DFT results

formula & space group & method & remark & result \\
\hline
ErPtSi & Pnma & r2SCAN & - & elastic constant (C11) 214 GPa; elastic constant (C12) 81.4 GPa; elastic constant (C13) 95.1 GPa; elastic constant (C22) 266 GPa; elastic constant (C23) 136 GPa; elastic constant (C33) 240 GPa \\
monoclinic MnCl$_{3}$ & C2/c & HSE06 & - & calculated least direct gap 2.22 eV \\
CsCoScTe3 & Cmcm & r2SCAN & - & Neel temperature 118 K; mean field temperature 243 K; Curie Weiss temperature -228 K; magnon bandwidth 48 meV; fastest magnon speed 30 km/s \\
BaSr2Fe2N4 & Immm & HSE06 & - & calculated band gap 1.51 eV \\
LiTlSiF6 & P312 & HSE06 & - & calculated band gap 6.32 eV \\
Mg7Mn & P-6m2 & r2SCAN & metallic, and in good metals electrons carry most of the heat & bulk over shear modulus 1.51; longitudinal sound speed 6.04 km/s; transverse sound speed 3.58 km/s; mean sound speed 3.96 km/s; Debye temperature 425 K; minimum lattice thermal conductivity 0.95 W/(m K) \\
monoclinic Fe$_{3}$Co$_{4}$ & Cm & r2SCAN & - & magnetic moment 2.29 μB/atom \\
orthorhombic Sr$_{3}$Ga$_{2}$SnSi & Imm2 & r2SCAN & - & mean Bader charge (Sr) 1.34 e; mean Bader charge (Ga) -0.61 e; mean Bader charge (Sn) -1.37 e; mean Bader charge (Si) -1.43 e \\
orthorhombic Rb$_{2}$MoSe$_{4}$ & Pnma & r2SCAN+rVV10 & - & mean Bader charge (Rb) 0.82 e; mean Bader charge (Mo) 1.31 e; mean Bader charge (Se) -0.74 e \\
monoclinic V$_{5}$Ni$_{7}$ & C2/m & r2SCAN & - & resistivity times mean free path along worst axis 25.8 ×10⁻¹⁶ Ω m² \\
monoclinic BiRe$_{2}$O$_{6}$ & C2/c & r2SCAN & - & electrons per atom (filled shells, O 2p) 4.9; band centre from the Fermi level (filled shells, O 2p) -5.46 eV \\
tetragonal La$_{2}$Pd$_{4}$Pt$_{2}$P & I4/mmm & r2SCAN & - & wavelength (dip in reflectance) 530 nm; reflectance (dip in reflectance) 40 % \\